According to optB86b-vdW on r²SCAN geometries, Sb at an interstitial site (Sb$_{i}$) in RhSi (space group Pnma, no. 62) (remark: not checked against measurements; it pushes an atom of Si off its site) has a solution energy of Sb relative to bulk Sb of 3.52 eV.
At the PBEsol on rescaled r²SCAN geometries level, Cl at an interstitial site (Cl$_{i}$) in TaB$_2$ (space group P6/mmm, no. 191) (most favorable position, Cl 1-fold coordinated by B, with respect to Cl in gaseous Cl$_2$) (remark: not checked against measurements; the real crystal is probably full of vacancies, unlike this ideal one; the small cell strains the interstitial, raising its energy) shows a solution energy without ZPE correction of 10.96 eV and a ΔE$_{sol}$ (with r2SCAN ZPE correction) of 11.03 eV.
At the RPBE on rescaled r²SCAN geometries level, one N atom captured by the C monovacancy in NbC (space group Fm$\bar{3}$m, no. 225) (N coordination: 6 Nb, incl. E$_f$(V_C) vs. elemental C, N source: NH$_3$, H$_2$ released) (remark: not checked against measurements; the defect's cell may have distorted, which slightly raises its energy) shows a solution energy without ZPE correction of 0.40 eV and a ΔE$_{sol}$ (with r2SCAN ZPE correction) of -0.03 eV.
According to RPBE on rescaled r²SCAN geometries, one B atom captured by the Co monovacancy in CoSi$_2$ (space group Fm$\bar{3}$m, no. 225) (8 Si around B, vacancy creation plus B insertion, α-boron and elemental Co reservoirs) (remark: not checked against measurements) has a solution energy without ZPE correction of 1.54 eV.
According to r²SCAN on r²SCAN+rVV10 geometries, one N2 molecule in amorphous Si$_{52}$N$_{56}$H$_{16}$ (a model of Si-rich SiN:H at 13 at.% H concentration) (at the minimum-energy site of one simulation cell, centre 2.39 Å from the closest atom of the guest-free glass, closest contact N···H = 2.32 Å) (remark: not checked against measurements; the glass is a bond-switching model; for the intact gas, which may also react with the glass) has an energy of solution from the gas phase (negative if energetically favourable) of 0.31 eV.
At the RPBE on r²SCAN geometries level, vanadium at an interstitial site in NbSi$_2$ (space group P6$_2$22, no. 180) (remark: not checked against measurements) shows a solution energy of V relative to bulk V of 3.25 eV.
According to DFT (r2SCAN), an Pt atom inserted into amorphous Ti$_{47}$N$_{33}$O$_{20}$ (atom relaxed after insertion at the largest voids, unweighted mean over sites) (remark: not checked against measurements; a learned potential made the glass; the glass settled further at some sites) has a solution energy referenced to bulk Pt of 0.45 eV.
According to RPBE on r²SCAN geometries, Al-site Sc (Sc$_{Al}$) in V$_2$AlC (space group P6$_3$/mmc, no. 194) (remark: not checked against measurements) has a solution energy of Sc relative to bulk Sc and bulk Al of 0.94 eV.
At the DFT (r2SCAN) level, Ni-site Ca (CaNi) in Ni$_2$Al$_3$ (space group P$\bar{3}$m1, no. 164) (chemical potentials bounded by the elemental phases or spontaneous vacancy formation, competing compounds not considered) (remark: not checked against measurements) shows a defect formation energy of dissolved Ca, Ni-rich chemical potentials, bulk Ca reference of 4.82 eV and a defect formation energy of dissolved Ca, Al-rich chemical potentials, bulk Ca reference of 3.22 eV.
At the DFT (r2SCAN) level, Si-site Re (ReSi) in Ni$_3$Si (space group Pm$\bar{3}$m, no. 221) (remark: not checked against measurements) shows a solution energy of Re relative to bulk Re and bulk Si of 2.38 eV.
According to PBE0-D3(BJ) on r²SCAN+rVV10 geometries, one H2O molecule in amorphous-phase Hf$_2$Si$_2$O$_5$N$_2$ (at the minimum-energy site of one simulation cell, centre 2.17 Å from the closest atom of the guest-free glass, closest contact H···O = 1.76 Å) (remark: not checked against measurements; a learned potential made the glass; for the intact gas, which may also react with the glass) has an energy of solution from the gas phase (negative if energetically favourable) of -0.81 eV.
At the optB86b-vdW on r²SCAN geometries level, Si-site Ru (RuSi) in TiSi$_2$ (space group Cmcm, no. 63) (most favorable crystallographically distinct site) (remark: not checked against measurements) shows a solution energy of Ru relative to bulk Ru and bulk Si of 0.10 eV.